First-principles data

In5Al2Sb7 (No. 1), neutral In-site vacancy (site 3 of 5), 42-atom host supercell; HSE06 (remark: doubtful: a hybrid seldom loses a moment, so this one has probably kept a false state from its start); calculated E_LUMO − E_HOMO: 0.000 eV; total magnetization of the cell: 0.000 Bohr magnetons; largest on-site spin moment: 0.260 Bohr magnetons
YNiZn4 (P-6m2); r2SCAN; density of states N(E) averaged over approximately E_F ± 0.4 eV: 0.520 states/eV per atom